DFT results

We ran PET-OMat-S (machine-learned potential) on GaPtHf (space group P-6m2, No. 187) and found that its compression modulus is 133 GPa.

When Al₂TaTi₅C₄ (space group P-3m1, No. 164) is calculated with MACE-MPA-0 (machine-learned potential), the compression modulus is 151 GPa.

We ran PET-OMat-S (machine-learned potential) on CuLaSr₂ (space group P4mm, No. 99) and found that its compression modulus is 21 GPa.

We ran PET-OMat-S (machine-learned potential) on PtMn₂Cr (space group P4/mmm, No. 123) and found that its compression modulus is 120 GPa.

We ran DFT-PBEsol on Ge₂AlTaO₆ (space group R-3m, No. 166) and found that its compression modulus is 142 GPa.

When KRbSeS (space group P3m1, No. 156) is calculated with DFT-PBEsol, the compression modulus is 17 GPa.

When Ba2SnGeO6 (space group P21) is calculated with MACE-MPA-0 (machine-learned potential), the compression modulus is 54 GPa.

When LuZn2In (space group Fm-3m) is calculated with DFT (LDA), the compression modulus is 83 GPa.

When rutile-type SiO₂ is calculated with PET-OMAD-S (machine-learned potential), the compression modulus is 281 GPa. As measured, it has a bulk modulus of 298 GPa (rutile, 300 K).

When Hg₃MgSeTe₂S (space group Pm, No. 6) is calculated with DFT-PBEsol, the compression modulus is 43 GPa.

When AgCuScNaCl₆ (space group R3, No. 146) is calculated with DFT-PBEsol, the compression modulus is 31 GPa.

When Mg2BN2I (space group C2/c) is calculated with PBEsol+SOC, the compression modulus is 69 GPa.